First-principles data

vdW-DF2 run on MgCp2 adsorbed on Ir(111), with a quarter layer of O in fcc hollows (2×2), molecular adsorption, coverage 0.98 nm⁻² (remark: partly dissociated, with a bond stretched by over 18%) finished: min. d(Mg–O), adsorbate Mg to surface O = 2.00 angstrom